Calculated properties

ErAgSn (P63mc), electrons
functional: HSE06
thermopower S with 1e+18 carriers/cm³ at 900 K: -27 uV/K
thermopower S with 1e+19 carriers/cm³ at 900 K: -27 uV/K
thermopower S with 1e+20 carriers/cm³ at 900 K: -28 uV/K
thermopower S with 1e+21 carriers/cm³ at 900 K: -32 uV/K

SnTaNbO$_6$ (#8), hole carriers
functional: r²SCAN+SOC
thermopower S with 1e+18 carriers/cm³ at 900 K: 800 uV/K
thermopower S with 1e+19 carriers/cm³ at 900 K: 602 uV/K
thermopower S with 1e+20 carriers/cm³ at 900 K: 403 uV/K
thermopower S with 1e+21 carriers/cm³ at 900 K: 206 uV/K

ZrGeO$_4$ (#141), CB electrons
functional: r²SCAN+SOC
thermopower S with 1e+18 carriers/cm³ at 900 K: -693 uV/K
thermopower S with 1e+19 carriers/cm³ at 900 K: -496 uV/K
thermopower S with 1e+20 carriers/cm³ at 900 K: -311 uV/K
thermopower S with 1e+21 carriers/cm³ at 900 K: -180 uV/K

Be$_2$(BO$_3$)(OH)·H$_2$O (#1), hole carriers
functional: HSE06+SOC
thermopower S with 1e+18 carriers/cm³ at 900 K: 854 uV/K
thermopower S with 1e+19 carriers/cm³ at 900 K: 656 uV/K
thermopower S with 1e+20 carriers/cm³ at 900 K: 457 uV/K
thermopower S with 1e+21 carriers/cm³ at 900 K: 258 uV/K

perovskite SrTaO$_2$N (#140), hole carriers
functional: HSE06+SOC
thermopower S with 1e+18 carriers/cm³ at 900 K: 673 uV/K
thermopower S with 1e+19 carriers/cm³ at 900 K: 476 uV/K
thermopower S with 1e+20 carriers/cm³ at 900 K: 286 uV/K
thermopower S with 1e+21 carriers/cm³ at 900 K: 137 uV/K

RhTeCl (#12), CB electrons
functional: r²SCAN+SOC
remark: The undoped crystal's own electrons and holes change the coefficient by 10 μV/K or more up to 10¹⁹ per cm³ at 900 K, and the second set's often at heavier doping and lower temperature too. Those values hang on the gap, and on giving electrons and holes the same relaxation time. r2SCAN usually makes a gap too narrow. HSE06 gives these bands a gap of 1.63 eV
thermopower S with 1e+18 carriers/cm³ at 900 K: -391 uV/K
thermopower S with 1e+19 carriers/cm³ at 900 K: -532 uV/K
thermopower S with 1e+20 carriers/cm³ at 900 K: -358 uV/K
thermopower S with 1e+21 carriers/cm³ at 900 K: -171 uV/K

La$_2$Bi$_4$O$_9$ (#5), CB electrons
functional: HSE06+SOC
thermopower S with 1e+18 carriers/cm³ at 900 K: -723 uV/K
thermopower S with 1e+19 carriers/cm³ at 900 K: -524 uV/K
thermopower S with 1e+20 carriers/cm³ at 900 K: -326 uV/K
thermopower S with 1e+21 carriers/cm³ at 900 K: -131 uV/K

Zn$_2$Ti$_3$O$_8$ (#12), hole carriers
functional: HSE06+SOC
thermopower S with 1e+18 carriers/cm³ at 900 K: 807 uV/K
thermopower S with 1e+19 carriers/cm³ at 900 K: 609 uV/K
thermopower S with 1e+20 carriers/cm³ at 900 K: 411 uV/K
thermopower S with 1e+21 carriers/cm³ at 900 K: 214 uV/K

PbZrO$_4$ (#88), CB electrons
functional: r²SCAN+SOC
thermopower S with 1e+18 carriers/cm³ at 900 K: -538 uV/K
thermopower S with 1e+19 carriers/cm³ at 900 K: -342 uV/K
thermopower S with 1e+20 carriers/cm³ at 900 K: -164 uV/K

Y$_2$TiSnO$_7$ (#74), hole carriers
functional: HSE06+SOC
thermopower S with 1e+18 carriers/cm³ at 900 K: 812 uV/K
thermopower S with 1e+19 carriers/cm³ at 900 K: 614 uV/K
thermopower S with 1e+20 carriers/cm³ at 900 K: 417 uV/K
thermopower S with 1e+21 carriers/cm³ at 900 K: 230 uV/K

LaF3 (P63cm), electrons
functional: r²SCAN+SOC
remark: The electrons are so heavy that they may hop rather than move in bands, which the calculation assumes
thermopower S with 1e+18 carriers/cm³ at 900 K: -934 uV/K
thermopower S with 1e+19 carriers/cm³ at 900 K: -736 uV/K
thermopower S with 1e+20 carriers/cm³ at 900 K: -537 uV/K
thermopower S with 1e+21 carriers/cm³ at 900 K: -338 uV/K

AgGaTe2 (I-42d), holes
functional: HSE06+SOC
thermopower S with 1e+18 carriers/cm³ at 900 K: 589 uV/K
thermopower S with 1e+19 carriers/cm³ at 900 K: 395 uV/K
thermopower S with 1e+20 carriers/cm³ at 900 K: 215 uV/K
thermopower S with 1e+21 carriers/cm³ at 900 K: 82 uV/K

Ag$_2$SiS$_3$ (#36), CB electrons
functional: r²SCAN+SOC
thermopower S with 1e+18 carriers/cm³ at 900 K: -468 uV/K
thermopower S with 1e+19 carriers/cm³ at 900 K: -275 uV/K
thermopower S with 1e+20 carriers/cm³ at 900 K: -113 uV/K

Pb$_6$S$_5$ (#12), CB electrons
functional: HSE06+SOC
thermopower S with 1e+18 carriers/cm³ at 900 K: -9 uV/K
thermopower S with 1e+19 carriers/cm³ at 900 K: -10 uV/K
thermopower S with 1e+20 carriers/cm³ at 900 K: -23 uV/K
thermopower S with 1e+21 carriers/cm³ at 900 K: -64 uV/K

Sr$_6$CaHf(BO$_3$)$_6$ (#148), CB electrons
functional: HSE06+SOC
thermopower S with 1e+18 carriers/cm³ at 900 K: -672 uV/K
thermopower S with 1e+19 carriers/cm³ at 900 K: -475 uV/K
thermopower S with 1e+20 carriers/cm³ at 900 K: -283 uV/K
thermopower S with 1e+21 carriers/cm³ at 900 K: -121 uV/K

thortveitite-type Mg$_2$P$_2$O$_7$, hole carriers
functional: r²SCAN+SOC
thermopower S with 1e+18 carriers/cm³ at 900 K: 804 uV/K
thermopower S with 1e+19 carriers/cm³ at 900 K: 605 uV/K
thermopower S with 1e+20 carriers/cm³ at 900 K: 408 uV/K
thermopower S with 1e+21 carriers/cm³ at 900 K: 219 uV/K